First-principles data

Q: What does HISS give for missing O atom near the interface of a HfO2 film on GaAs(110) (4.2 Å deep in a-HfO2 from interface 1 (top (110) surface of GaAs), 4-fold Hf-coordinated site) (remark: one site in one model; the glass itself may hold the carrier; the defect moves or rebonds away from this site; includes a wider rearrangement of the stack; a lower structure may be missing; the same calculation in HSE06 missed its lab check)?
A: The transition level above valence band of GaAs (+2/0) is 1.60 eV.